Simulation summary

According to DFT (PBEsol), AlGaLa2S6 (P4/mmm, #123) has a volume per atom of 20 Å3/atom.